Computed values

otherwise pristine 2×1-reconstructed silicon (001) surface, band of the wag of SiH2 bonded to two Si (one mode per cell) at the reacting site before the step SiH2* → Si* + H2(g) (bridging the two atoms of one dimer (Si and Si)), 2.4 nm² supercell | r2SCAN+rVV10 (remark: not checked against measurements; this method's intensities are noisy on Si and Ge, and weak ones by twofold or more) | surface-normal component of the infrared intensity per cell 0.1 km/mol
β-Si$_{3}$N$_{4}$(0001) functionalized with NH$_{2}$ at 6.0/nm² and NH at 6.0/nm², band of the symmetric N-C stretch of CH3 bonded to N (mixed with the rock of CH3 bonded to N; one mode per cell) at the reacting site after the step N-H* + SiMe2(NMe2)2 → N-SiMe2(NMe2)* + HNMe2, 1.5 nm² supercell | DFT-PBEsol (remark: not checked against measurements; the product may have lower forms; rough, from few k-points) | I$_{IR}$ per cell (in-plane, x + y) 110 km/mol
OH-terminated α-cristobalite SiO$_{2}$(101) with 4.9 single Si-OH groups per nm², band of the bend of CH bonded to two C (mixed with the rock of CH3 bonded to O; the 2nd highest in wavenumber of 7 such; 2 modes per cell) at the reacting site after the step O-H* + SiPh(OMe)3 → O-SiPh(OMe)2* + MeOH, 1.6 nm² supercell | rev-vdW-DF2 (remark: not checked against measurements; the product may have lower forms) | surface-normal component of the infrared intensity per cell 0.4 km/mol
hydroxylated α-Al2O3(0001), with 15.3 bridging OH per nm², band of the O-H stretch of OH bonded to two Al (the lower in wavenumber of 2 such; one mode per cell) at the reacting site before the step O-H* + MoCl5 → O-MoCl4* + HCl, 1.4 nm² cell | rev-vdW-DF2 (remark: not checked against measurements) | surface-normal component of the infrared intensity per cell 6.1 km/mol